Sn<sub>6</sub>Pt<sub>2</sub>Pd in P-3m1
functional: DFT (r2SCAN)
number of 4d electrons per palladium atom in filled states: 9.3
occupied Pd 4d band center relative to the Fermi level: -3.89 eV
number of 5d electrons per platinum atom in filled states: 9.0
occupied Pt 5d band center relative to the Fermi level: -4.08 eV
number of 5s electrons per tin atom in filled states: 1.5
occupied Sn 5s band center relative to the Fermi level: -7.57 eV

Sn<sub>3</sub>ZnRu<sub>2</sub>Mg<sub>3</sub> in P-62m
functional: DFT (r2SCAN)
minimum Mg–Zn interatomic distance: 2.66 Å
minimum Mg–Ru interatomic distance: 2.71 Å
minimum Ru–Sn interatomic distance: 2.85 Å

Pd<sub>6</sub>NiHf in P4/mmm
functional: DFT (r2SCAN)
magnitude of m<sub>s</sub>(Ni) with SOC: 1.27 μ_B

PuSrK<sub>2</sub>F<sub>8</sub> in I-4m2
functional: r2SCAN+U
site-resolved magnetic moment (Pu): 3.60 μ_B

CoTa<sub>4</sub>Ge in P4/mcc
functional: DFT (r2SCAN)
average interband ε₂ between 800 and 2500 nm: 36

UPbS<sub>3</sub> in Pnma
functional: r2SCAN+rVV10
intraband plasma frequency: 0.98 eV
r.m.s. Fermi speed: 1.70 ×10⁵ m/s
resistivity–mean free path product (ρλ): 121 ×10⁻¹⁶ Ω m²
ω<sub>p</sub>,min: 0.07 eV
ħω_p (max): 1.66 eV
electrical resistivity times electron mean free path (ρ·λ) for transport along the best axis: 42.6 ×10⁻¹⁶ Ω m²

Mo<sub>2</sub>ThCsO<sub>8</sub>Cl in P2<sub>1</sub>/c
functional: DFT (r2SCAN)
minimum Mo–O interatomic distance: 1.71 Å
minimum Th–O interatomic distance: 2.39 Å
minimum Th–Cl interatomic distance: 2.83 Å
minimum Cs–O interatomic distance: 3.12 Å

protactinium pentoxide in C2/c
functional: r2SCAN shifted to the HSE06 gap with spin–orbit coupling
RI (long-wavelength limit): 1.99
high-frequency dielectric constant: 3.97
refractive index n (λ = 589 nm): 2.03
double refraction at long wavelengths: 0.109
Δn(589 nm): 0.113
constringence: 35

Ga<sub>2</sub>Ti<sub>5</sub>Sb<sub>2</sub> in Cmce
functional: DFT (r2SCAN)
intraband plasma frequency: 1.88 eV
r.m.s. Fermi speed: 1.95 ×10⁵ m/s
resistivity–mean free path product (ρλ): 28.6 ×10⁻¹⁶ Ω m²
ω<sub>p</sub>,min: 1.66 eV
ħω_p (max): 1.99 eV
electrical resistivity times electron mean free path (ρ·λ) for transport along the best axis: 25.7 ×10⁻¹⁶ Ω m²

Zn<sub>4</sub>Cu<sub>3</sub>Ru in P4/mmm
functional: DFT (r2SCAN)
interband ε<sub>2</sub> at 3 eV: 10
interband ε<sub>2</sub> at 5 eV: 8.5

CaFeSiO<sub>4</sub>·H<sub>2</sub>O in Cc
functional: r2SCAN+U
E<sub>form</sub>: -2.31 eV atom⁻¹

Cd<sub>3</sub>CuCl<sub>8</sub> in C2/m
functional: r2SCAN+rVV10
conduction-band effective mass: 7.20 m₀